PdTi on amorphous ZrO2 was studied in r2SCAN (remark: a learned potential made the glass; this method failed a lab check: effective work function on HfO₂), where its Φm,eff equals 3.86 eV.
Pt3Ni on amorphous HfO2 was studied in r2SCAN (remark: a learned potential made the glass; this method failed a lab check: effective work function on HfO₂), where its Φm,eff equals 4.97 eV.